Simulation summary

| crystal | case | functional | remark | result |
|---|---|---|---|---|
| chlorine-modified Y2O3(111) (bixbyite, bare starting surface, 3.1 substitutions/nm², each replacing one O with 2 Cl) | removal of one surface atom as YCl3(g), 1.94 nm² cell | RPBE//r2SCAN+rVV10 | not checked against measurements; a rebuilt layer, which a real surface needn't reach; an upper bound | removal energy (at the easiest site found, with any ligands taken from the surface) 4.43 eV |
| amorphous Al2O3 with 7.2 OH/nm² | MoO2Cl2 adsorbed on a full inhibitor layer of (dimethylamino)trimethylsilane (bound by SiMe3(NMe2) + H* → SiC3H9* + C2H7N; 2.7 per nm²), 1.11 nm² cell | transition-state theory on rev-vdW-DF2//r2SCAN+rVV10 | not checked against measurements; one patch of a glass that a learned potential made; the slab has a lower form; with estimated vibrations | log10 of the rate constant of molecular desorption in s⁻¹ (250 °C) 12.9 |